DFT results

According to Boltzmann equation in r²SCAN, BeGe2MgP4 in I-4 has a share of the lattice thermal conductivity that is tunnelling between modes at 300 K by the Boltzmann equation in r2SCAN of 0.28 %, a ratio of the best direction's lattice thermal conductivity to the worst's at 300 K by the Boltzmann equation in r2SCAN of 1.00, a lattice thermal conductivity in its worst direction at 300 K by the Boltzmann equation in r2SCAN of 28.42 W/(m K), a mean width of the phonons, as a share of their frequency, at 300 K by the Boltzmann equation in r2SCAN of 0.45 % and a mean lattice thermal conductivity at 300 K by the Boltzmann equation in r2SCAN of 28.49 W/(m K). According to r²SCAN+rVV10, CoSb3Th5 in P63/mcm has a shear modulus of 38 GPa and a Young's modulus of 100 GPa. According to DFT (r2SCAN), CRe2SiTh in Cmcm has a bulk modulus of 231 GPa. At the strained cells' levels (r²SCAN, without spin-orbit coupling) level, S2Zr in P-3m1 shows an electrons' deformation potential of 3.5 eV. At the DFT (r2SCAN) level, the (010) surface of SrCrO4 in P21/c (no spin) shows a surface energy of 0.4 J/m². According to hybrid DFT (HSE06), O3Sn2 in R-3 has a calculated band gap of 3.5 eV. According to r²SCAN+rVV10, In2Lu4O9 in P-3c1 has a shear modulus of 70 GPa and a Young's modulus of 184 GPa. At the DFT (r2SCAN) level, CaVF5 in C2/c shows a density of 3.05 g/cm³ and a cohesive energy of 5.27 eV/atom. According to Boltzmann equation in r²SCAN, B4Ga3O12Pr in R32 has a share of the lattice thermal conductivity that is tunnelling between modes at 300 K by the Boltzmann equation in r2SCAN of 9.84 %, a ratio of the best direction's lattice thermal conductivity to the worst's at 300 K by the Boltzmann equation in r2SCAN of 1.10, a lattice thermal conductivity in its worst direction at 300 K by the Boltzmann equation in r2SCAN of 4.82 W/(m K), a mean width of the phonons, as a share of their frequency, at 300 K by the Boltzmann equation in r2SCAN of 1.74 % and a mean lattice thermal conductivity in r2SCAN at 300 K of 5 W/(m K). At the DFT (r2SCAN) level, Al4Fe5Si in C2/m shows a formation energy of -0.2 eV per atom. At the r²SCANh level, Ag2GaInO4 in C2/m shows a volume of 13 Å³ per atom. At the strained cells' levels (r²SCAN, without spin-orbit coupling) level, Cu2RbTaTe4 in Ama2 shows a holes' deformation potential of 1.0 eV. At the DFT (r2SCAN) level, the (111) GeHf surface in Cmcm shows a work function of 4.2 eV. At the BEEF-vdW against the same mixture relaxed again level, CaAg2(CO3)2 in P-1 (compare: mixture) (remark: relaxed again to a volume 10% larger than its try's) shows an energy in BEEF-vdW above the mixture of its competing phases of 16 meV per atom. At the DFT (r2SCAN) level, Ba3O4Pt in I4/mmm shows a density of 7.65 g/cm³, an energy above competing phases of 44 meV/atom and a cohesive energy of 5.18 eV/atom. At the DFT (r2SCAN) level, Fe7Ge3 in C2/m shows a largest atomic moment of 2.80 μB, a magnetisation of 1.71 T, a size of the spin polarisation at Fermi level of 29 % and a lead of parallel spins over the best other order of 37 meV per magnetic atom. According to DFT (r2SCAN), Ni2PdTm5 in I4/mcm has a formation energy of -0.5 eV per atom. According to r²SCAN, intrinsic part, bands filled at 300 K, La2O in R-3m (remark: without its moments) has a spin Hall conductivity in r2SCAN of -54 ħ/e S/cm and a spin Hall conductivity in r2SCAN with the spin along its own flow of 26 ħ/e S/cm. At the DFT (r2SCAN) level, Al7La2 in C2/m shows a shear modulus of 54 GPa and a Young's modulus of 129 GPa. According to r²SCAN0, of the electrons alone, at long wavelengths, Hf2O6Ti in P21/c has a refractive index of 2.116 and a birefringence of 0.102. At the r²SCAN+rVV10 level, Bi3Te2 in R-3m shows a formation energy of -0.1 eV per atom. According to r²SCAN with independent particles and HSE06's gap, where absorption reaches 1 per μm, GeHg2O4 in Pnma (gap: HSE06, wavelength: 589, thickness: 500) has a photon energy at which absorption reaches 1 per μm of 1.88 eV. At the DFT (r2SCAN) level, V4W3Al in Im-3m shows a width of the hyperbolic range of photon energy of 0.00 eV, a chroma C* of 5, a lightness L* of 78, a redness a* of 5, a yellowness b* of 0.0 and a least plasma energy over polarisations of 4.52 eV. At the Meep, on r²SCAN+U with the gap of HSE06 level, SrY2Cu2O6 in I4/mmm shows a wire-grid extinction ratio at 193 nm of 9.3 dB and a wire-grid transmittance at 193 nm of 56 %.